Computed values

| formula | symmetry | case | theory | result |
|---|---|---|---|---|
| La3InO6 (lanthanum indium oxide) | Cmc21, orthorhombic | (110) face | band alignment in G0W0 (on r²SCAN's bands) | EA (G0W0, most stable surface) 1.59 eV |
| Zn12ScZrTi4O7N11 | Pc, monoclinic | - | HSE06 | theoretical band-gap energy 3.39 eV |
| MgRe2N4 (magnesium rhenium nitride) | Pbcn, orthorhombic | - | r²SCAN, harmonic | min ω_opt(Γ) (r2SCAN, < 0 if imaginary) 41 cm-1; highest Γ-point phonon frequency without LO-TO splitting (r2SCAN) 834 cm-1; minimum r2SCAN phonon frequency at cell-doubling zone-boundary points (negative if imaginary) 28 cm-1; largest-magnitude imaginary frequency in the r2SCAN phonon spectrum (shown as negative, 0 if none) 0 cm-1; highest r2SCAN phonon frequency 834 cm-1; mean vibrational frequency from the r²SCAN functional 460 cm-1 |
| CsVF3 (cesium vanadium fluoride) | P63/mmc, hexagonal | - | r²SCAN+U | bulk elastic modulus 25 GPa |
| ZrVZn4 | F-43m | (210) surface | r2SCAN | surface formation energy 1.81 J/m^2 |
| Ti-Mo-Mn compound Ti2Mo2Mn | R-3m, rhombohedral | compare: elements | LDA | volume V calculated within the local density approximation (LDA) 13.98 Å³/atom; energy of formation ΔEf (DFT-LDA) -0.184 eV atom⁻¹; largest magnetic moment on any atom from DFT-LDA 0.00 Bohr magnetons |
| YGe3 (yttrium germanide) | P-62m, hexagonal | - | r2SCAN | calculated density 5.45 g cm⁻³; cohesive energy 4.29 eV atom⁻¹; total DOS at the Fermi energy 0.227 per eV per atom |
| Ag2CdSnPo4 | I-42m, tetragonal | - | r²SCAN+rVV10 | atomic volume 36.4 Å³/atom |